hieratite (KSF), (110) surface plane, 11.5 Å film by PBE0@PBE -> ionization potential 10.57 eV
PbCdTe2 (space group R3m), sheet, 2 layers by PBEsol+D3 (remark: doubtful) -> ionization potential 4.99 eV
Sb2SeTe2 (space group R3m), sheet, 3 layers by DFT-LDA (remark: doubtful) -> ionization potential 5.52 eV
α-CsCl (space group Pm-3m), (110) surface, 8.6 Å film by HSE06@PBE -> ionization potential 6.40 eV [lab value: CsCl (Pm-3m): ionisation energy 7.71 eV (photoelectric threshold)]
Ga2AlAs2Sb(100) surface (space group Pmn21), 6.2 Å film by HSE06@PBE -> ionization potential 5.28 eV
zinc blende indium monophosphide(110) surface, 10.5 Å film by HSEsol -> ionization potential 5.65 eV [lab value: ionisation energy 5.69 eV (zincblende, (110) face, 300 K, photoemission)]
beta-trisilicon tetranitride(0001) surface, 4.4 Å film by GGA-PBEsol -> ionization potential 5.89 eV
zirconium(IV) molybdate, point defect Nb_Mo in a sheet, 25% Nb by HSE06@PBE (remark: doubtful) -> ionization potential 9.65 eV